DFT results

Q: What does DFT-HSE06 give for Mn<sub>4</sub>GeS<sub>8</sub> in F-43m, #216?
A: The density of states within about 0.4 eV of the Fermi level is 0.348 states/eV per atom, the spin polarisation near the Fermi level is 89.56 % and the largest spin moment on one atom is 4.042 μB.

Task: estimate the DFT-PBEsol result for scandium niobate in I4<sub>1</sub>/a, #88.
Answer: mean electronic relative permittivity 5.737, long-wavelength refractive index (mean over directions) 2.395 and birefringence (extraordinary less ordinary index) -0.132

Q: What does PET-OMat-S (machine-learned potential) give for In<sub>3</sub>Pd<sub>2</sub>RuMg<sub>3</sub> in P-62m, #189?
A: The energy of formation is -0.34 eV per atom.

Q: What does DFT (LDA) give for a 2D slab of PtTaS<sub>2</sub>Se<sub>2</sub> in Cm, #8 (thickness of 4 layers)?
A: The density of states within about 0.2 eV of the Fermi level is 0.575 states/eV per atom.